Simulation summary

ilmenite-type sodium manganese trichloride by r2SCAN+U (remark: the magnetic order is undecided) => magnetic moment per atom 0.0 μ_B/atom
SSe4Zn5 [R3m] by r2SCAN+rVV10 => a-axis lattice thermal conductivity at 300 K (r2SCAN, phonon BTE) 15.94 W m-1 K-1, lattice thermal conductivity along the b axis at 300 K (BTE, r2SCAN) 15.94 W m-1 K-1, lattice thermal conductivity along the c axis at 300 K (BTE, r2SCAN) 13.68 W m-1 K-1, thermal-conductivity-weighted median phonon mean free path at 300 K from r2SCAN BTE calculations 245.2 nm, lattice contribution to the thermal conductivity at 300 K (directional average, single isotope per element, r2SCAN + BTE) 15.82 W m-1 K-1, fractional four-phonon contribution to the inverse lifetime of heat-carrying phonons at 300 K from Boltzmann transport theory at the r2SCAN level 14.0 %